Q: What does PBE0-D3(BJ)/SMD//B3LYP-D4 give for the aqueous cleavage of the Ge-Ge bond of Ge(GeH3)(OH)2-GeH3 (a cluster model of germanium) by HF with H3O⁺ (3 further explicit waters, etchant at 1 mol/L, its parts already together, associative path) (remark: this method missed its lab check; in ωB97M-V/SMD it lies below a neighboring minimum, so is no barrier from that side)?
A: The G$_{rel}$ of the 3rd TS (2 H transfers, T = 25 °C, separated reactants as reference) is 127.6 kJ/mol.

Q: What does LC-ωPBE-D3(BJ)/SMD//B3LYP-D4 give for the cleavage of the Si-N bond in SiH(OH)$_2$-NHSiH$_3$ (a Si3N4 model cluster) by aqueous F⁻ (plus 3 explicit H2O, etchant conc. 1 M, proceeding associatively) (remark: this method missed its lab check; in ωB97M-V/SMD it lies below a neighboring minimum, so is no barrier from that side)?
A: The G(TS3, Si-N breaking + H transfer) − G(separated reactants) at 25 °C is 56.7 kJ/mol.

Q: What does DLPNO-CCSD(T)/CBS//B3LYP-D4 plus ωB97M-V/SMD solvation give for the reaction of the F⁻ anion with GeH$_2$(OH)–SiH$_3$ (model compound for SiGe) that cleaves the Ge–Si linkage in water (plus 3 explicit H2O, etchant conc. 1 M, proceeding associatively) (remark: this method missed its lab check; no saddle was found, so a constrained structure stands in for it; in ωB97M-V/SMD it lies below a neighboring minimum, so is no barrier from that side)?
A: The ΔG‡ for Ge-O bond formation via TS3 measured from the separated reactants at 25 °C is 140.3 kJ/mol.

Q: What does r2SCAN-D4/SMD//B3LYP-D4 give for aqueous-phase Si–N bond cleavage by H2O in the silicon nitride model cluster Si(NHSiH$_3$)$_2$(NH$_2$)-NHSiH$_3$ (3 additional explicit water molecules, pure water, associative mechanism) (remark: this method missed its lab check; in ωB97M-V/SMD it lies below a neighboring minimum, so is no barrier from that side)?
A: The free energy of the third transition state (Si-N bond breaking) with respect to the isolated reactants at 25 °C is 18.0 kJ/mol.

Task: estimate the ωB97M-V/SMD//B3LYP-D4 result for HF attack on a Si(OH)$_2$F-OSiH$_3$ cluster representing SiO$_2$ with Si–O bond rupture in aqueous medium (no further explicit waters, etchant at 1 mol/L, associative path) (remark: this method missed its lab check; in ωB97M-V/SMD it lies below a neighboring minimum, so is no barrier from that side; the vibrations don't confirm a saddle).
Answer: free energy of the third transition state (Si-O bond breaking) with respect to the isolated reactants at 25 °C 20.9 kJ/mol

Task: estimate the LC-ωPBE-D3(BJ)/SMD//B3LYP-D4 result for the aqueous cleavage of the Si-N bond of Si(NH2)2-NH in the ring Si(NH2)2NH(SiH2NH) (a cluster model of silicon nitride) by water (3 additional explicit water molecules, pure water, associative mechanism) (remark: this method missed its lab check; in ωB97M-V/SMD it lies below a neighboring minimum, so is no barrier from that side).
Answer: G(TS3, Si-N breaking + H transfer) − G(separated reactants) at 25 °C -25.7 kJ/mol

Task: estimate the ωB97M-V/SMD//B3LYP-D4 result for Si–Sn bond cleavage in SiH$_2$(OH)-SnH$_3$ (a cluster model of SiGeSn) by HF$_2$⁻ in aqueous solution (3 extra explicit H2O, [etchant] = 1 M, direct route, no adduct) (remark: this method missed its lab check; in ωB97M-V/SMD it lies below a neighboring minimum, so is no barrier from that side).
Answer: Gibbs free energy of TS3 (H transfer) relative to the separated reactants at 25 °C -12.1 kJ/mol

Task: estimate the LC-ωPBE-D3(BJ)/SMD//B3LYP-D4 result for aqueous Si-Ge scission with the HF/H$_3$O⁺ pair as the etchant (Si(GeH$_3$)(OH)$_2$-GeH$_3$ cluster for SiGe) (reactants plus 3 explicit H2O, preformed etchant complex conc. 1 M, associative mechanism) (remark: this method missed its lab check; in ωB97M-V/SMD it lies below a neighboring minimum, so is no barrier from that side).
Answer: G$_{rel}$ of the 3rd TS (2 H transfers, T = 25 °C, separated reactants as reference) 78.8 kJ/mol

Q: What does PBE0-D3(BJ)/SMD//B3LYP-D4 give for the aqueous cleavage of the Si-O bond of Si(OH)2-O in the ring Si(OH)2O(Si(OH)2O)3 (a cluster model of SiO2) by HF2⁻ (3 further explicit waters, etchant at 1 mol/L, associative path) (remark: this method missed its lab check; in ωB97M-V/SMD it lies below a neighboring minimum, so is no barrier from that side)?
A: The Gibbs free energy of TS3 (H transfer) relative to the separated reactants at 25 °C is 12.4 kJ/mol and the ΔG(isolated reactants → Si–O cleavage TS4) at 25 °C is 14.2 kJ/mol.

Q: What does ωB97M-V/C-PCM//B3LYP-D4 give for H$_3$O⁺-assisted Si–O bond cleavage by HF in the low-k organosilicate cluster model Si(CH$_3$)(OH)$_2$-OSiH$_3$ in aqueous solution (reactants plus 3 explicit H2O, preformed etchant complex conc. 1 M, associative mechanism) (remark: this method missed its lab check; in ωB97M-V/SMD it lies below a neighboring minimum, so is no barrier from that side)?
A: The G(TS3, Si-O breaking + H transfer) − G(separated reactants) at 25 °C is 35.0 kJ/mol.

Q: What does ωB97M-V/SMD//B3LYP-D4 give for Si–O bond cleavage in Si(OSiH$_3$)F$_2$-OSiH$_3$ (a cluster model of SiO$_2$) by H$_2$F$_3$⁻ in aqueous solution (plus 3 explicit H2O, etchant conc. 1 M, proceeding associatively) (remark: this method missed its lab check; in ωB97M-V/SMD it lies below a neighboring minimum, so is no barrier from that side)?
A: The Gibbs free energy of TS3 (H transfer) relative to the separated reactants at 25 °C is -3.5 kJ/mol.

Task: estimate the r2SCAN-D4/SMD//B3LYP-D4 result for the aqueous cleavage of the Si-O bond of Si(OH)3-OH by HF with HCl (reactants plus 3 explicit H2O, preformed etchant complex conc. 1 M, associative mechanism) (remark: this method missed its lab check).
Answer: free energy of the third transition state (Si-O bond breaking) with respect to the isolated reactants at 25 °C 17.3 kJ/mol and Gibbs energy ΔG of the post-reactive complex relative to the reactants at infinite separation (25 °C) -15.4 kJ/mol